Calculated properties

formula  space group  method  net moment [μB per formula unit]
orthorhombic Cs2CmNb2O7  Cmcm  r²SCAN  0.00
orthorhombic YFe2CmO6  Pmc21  r2SCAN+U  0.00